Experiment gives unstrained InGaO3 (β-Ga2O3 type, C2/m) a band gap of 3.3 eV (approximate). When InGaO$_{3}$ in Cm, #8 (uniaxially strained by -2% along [010]) is calculated with DFT-PBE, the theoretical smallest direct gap is 1.286 eV. We ran DFT-PBE on Sr3HfTiO7 in I4mm (-1.5% uniaxial strain along [001]) and found that its theoretical smallest direct gap is 2.161 eV. When an atomically thin sheet of LaYGeI$_{2}$ (biaxial strain ε$_{∥}$ = +1.5%) is calculated with LDA (VWN), the theoretical smallest direct gap is 0.555 eV. When ordered Hf$_{0.75}$Ti$_{0.25}$O$_{2}$ in Cmmm, #65 is calculated with DFT-HSE06, the theoretical smallest direct gap is 3.150 eV. We ran GW (G0W0 from PBE) on CuAgB$_{2}$H$_{8}$ in P3m1, #156 and found that its theoretical smallest direct gap is 3.748 eV. When GeBi$_{2}$Sb$_{2}$Se$_{7}$ in P3m1, #156 (biaxial ε$_{∥}$ = -1%, (0001) plane) is calculated with HSE06@PBE (remark: doubtful: the step to a band edge, which was taken from another method's bands, may not hold here), the theoretical smallest direct gap is 0.372 eV. When ordered Hf$_{0.5}$Zr$_{0.5}$CO$_{4}$ in I$\bar{4}$m2, #119 (external pressure of 1.5 GPa) is calculated with HSE06@PBE, the theoretical smallest direct gap is 6.965 eV. As measured, unstrained YNbO4 (C2/c) has an optical gap of 4.1 eV (absorbance spectrum). We ran HSE06@PBE on YNbO$_{4}$ in P2$_{1}$, #4 (biaxial ε$_{∥}$ = -1%, (001) plane) and found that its theoretical smallest direct gap is 4.938 eV.